DFT results

formula & space group & case & functional & result \\
\hline
Cd5S2SeTe2 (11-20) & R3m & 8.7 Å thin film & PBEsol & mean distance to the nearest neighbour 2.593 Å; distance between the film's outermost nuclei 7.655 Å; shortest distance between two atoms 2.463 Å \\
InP2Tl (11-20) & R3m & 4.3 Å thin film & PBE & mean distance to the nearest neighbour 2.540 Å; distance between the film's outermost nuclei 2.688 Å; shortest distance between two atoms 2.515 Å \\
AlGaNP (11-20) & P3m1 & 7.0 Å thin film & PBEsol & mean distance to the nearest neighbour 1.973 Å; distance between the film's outermost nuclei 6.346 Å; shortest distance between two atoms 1.802 Å \\
ordered Ge0.5Si0.5O2 (100) & P-421m & 4.4 Å thin film & PBE & mean distance to the nearest neighbour 1.680 Å; distance between the film's outermost nuclei 3.810 Å; shortest distance between two atoms 1.631 Å \\
CsCl-type CoHf (110) & - & 8.9 Å thin film & PBE & mean distance to the nearest neighbour 2.598 Å; distance between the film's outermost nuclei 6.710 Å; shortest distance between two atoms 2.520 Å \\
HfO2 & P42/nmc & (100) surface, 7.2 Å film & PBE & mean distance to the nearest neighbour 2.029 Å; distance between the film's outermost nuclei 5.708 Å; shortest distance between two atoms 2.012 Å \\
AsCuSiZr (100) & P4/nmm & 9.1 Å thin film & PBEsol & mean distance to the nearest neighbour 2.511 Å; distance between the film's outermost nuclei 7.700 Å; shortest distance between two atoms 2.368 Å \\
AsAuGaP (11-20) & R3m & 5.8 Å thin film & PBE & mean distance to the nearest neighbour 2.395 Å; distance between the film's outermost nuclei 4.484 Å; shortest distance between two atoms 2.317 Å \\
MoReS4 & Pmma & 2D sheet, 2-layer-thick film & PBE+D3(BJ) & mean distance to the nearest neighbour 2.387 Å; height between the outermost atoms 9.345 Å; mean spacing of the layers 6.044 Å \\
corundum-type indium(III) oxide (0001) & - & 9.7 Å thin film & PBEsol & mean distance to the nearest neighbour 2.075 Å; distance between the film's outermost nuclei 7.353 Å; shortest distance between two atoms 1.985 Å \\
ordered CaSe0.5Te0.5 (11-20) & R-3m & 4.4 Å thin film & PBE & mean distance to the nearest neighbour 2.846 Å; distance between the film's outermost nuclei 2.818 Å; shortest distance between two atoms 2.786 Å \\
B2 AlRu (110) & - & 10.5 Å thin film & LDA & mean distance to the nearest neighbour 2.547 Å; distance between the film's outermost nuclei 8.351 Å; shortest distance between two atoms 2.538 Å \\